Computed values

Na2S (Fm-3m), (110) surface, 15.8 Å film
functional: HSE06@PBE
electron affinity: 2.02 eV

AlB2-type titanium diboride, (11$\bar{2}$0)-oriented surface, 7.5 Å thick film
functional: LDA
density of states within about 0.2 eV of the Fermi level: 0.452 states/eV per atom

cubic Si$_4$GeC$_3$ (P$\bar{4}$3m, No. 215)
functional: MACE-MPA-0 (machine-learned potential)
formation energy: 0.15 eV per atom

monoclinic Sc$_2$O$_3$ (scandia) (C2/m, No. 12), N substituting for O (N$_{\mathrm{O}}$) (4-fold site), 1 of 18 replaced
functional: PBEsol
net spin moment of the cell: 1 μB
largest spin moment on one atom: 0.555 μB